Computed values

m-Hf0.5Zr0.5O2 (110) slab in vacuum (P21/c, 16 cation layers), Hf and Zr ordered on alternating planes, unpassivated
functional: r2SCAN+rVV10
remark: not checked against measurements; the k-mesh can miss a band edge
ionisation energy (face with the higher vacuum level): 5.97 eV
ionisation energy (face with the lower vacuum level): 5.80 eV
electron affinity (face with the higher vacuum level): 1.97 eV
electron affinity (face with the lower vacuum level): 1.80 eV
calculated band gap (counting any surface states): 4.00 eV

a free-standing (-101) film of 8 cation layers cut from monoclinic (P21/c) HfO2, with 1 H2O taken up on each face per 35 Å² cell
functional: r2SCAN+rVV10
remark: not checked against measurements; sensitive to the arrangement of H; the k-mesh can miss a band edge
ionisation energy (mean of both faces): 6.96 eV
electron affinity (mean of both faces): 2.30 eV
calculated band gap (counting any surface states): 4.67 eV

a free-standing (010) film of 6 cation layers cut from monoclinic (P21/c) ZrO2, with 1 HCl taken up on each face per 27 Å² cell
functional: r2SCAN+rVV10
remark: the same calculation in HSE06 missed its lab check; sensitive to the arrangement of H; the k-mesh can miss a band edge
ionisation energy (from the bulk band edge, mean of both faces): 8.37 eV